MACE-MPA-0 (machine-learned potential) predicts that rhombohedral Al2ZnC (R-3m, #166) (remark: doubtful: the cell is unstable against strain in DFT) has an elastic stiffness constant C11 of 150.5 GPa, an elastic stiffness constant C12 of 28.88 GPa, an elastic stiffness constant C13 of 2.89 GPa, an elastic stiffness constant C33 of 223.9 GPa and an elastic stiffness constant C44 of -25.26 GPa.

MACE-MPA-0 (machine-learned potential) predicts that tetragonal Zr2CaSrO6 (P4/mmm, #123) has an elastic stiffness constant C11 of 319.0 GPa, an elastic stiffness constant C12 of 80.90 GPa, an elastic stiffness constant C13 of 77.76 GPa, an elastic stiffness constant C33 of 321.9 GPa and an elastic stiffness constant C44 of -5.78 GPa.

PET-OMat-S (machine-learned potential) gives hexagonal Cu2ZrSb (P6_3/mmc, #194) (remark: doubtful: the cell is unstable against strain in DFT) an elastic stiffness constant C11 of 69.19 GPa, an elastic stiffness constant C12 of 185.6 GPa, an elastic stiffness constant C13 of 77.58 GPa, an elastic stiffness constant C33 of 133.6 GPa and an elastic stiffness constant C44 of 24.23 GPa.

SevenNet-l3i5 (machine-learned potential) gives cubic Hf (Pm-3n, #223) an elastic stiffness constant C11 of 132.9 GPa, an elastic stiffness constant C12 of 73.38 GPa and an elastic stiffness constant C44 of -2.44 GPa.

r²SCAN gives cubic IrFe3N (Pm-3m, #221) (remark: doubtful) an elastic stiffness constant C11 of 339.7 GPa, an elastic stiffness constant C12 of 180.5 GPa and an elastic stiffness constant C44 of -16.42 GPa.

MACE-MPA-0 (machine-learned potential) predicts that trigonal Cu2Ti2Co (P-3m1, #164) has an elastic stiffness constant C11 of 144.3 GPa, an elastic stiffness constant C12 of 108.0 GPa, an elastic stiffness constant C13 of 99.97 GPa, an elastic stiffness constant C33 of 193.6 GPa and an elastic stiffness constant C44 of 18.51 GPa.

PET-OMAD-S (machine-learned potential) gives tetragonal SnMgS2 (P4/nmm, #129) (remark: doubtful: it relaxed to a cell whose proportions differ from the given one's by over 8%) an elastic stiffness constant C11 of 100.7 GPa, an elastic stiffness constant C12 of 52.00 GPa, an elastic stiffness constant C13 of 25.89 GPa, an elastic stiffness constant C33 of 74.52 GPa and an elastic stiffness constant C44 of -13.37 GPa.

SevenNet-l3i5 (machine-learned potential) gives Mo3Si4C7 (R3m) an elastic stiffness constant C11 of 355.7 GPa, an elastic stiffness constant C12 of 173.2 GPa, an elastic stiffness constant C13 of 165.7 GPa, an elastic stiffness constant C33 of 339.1 GPa and an elastic stiffness constant C44 of -260.5 GPa.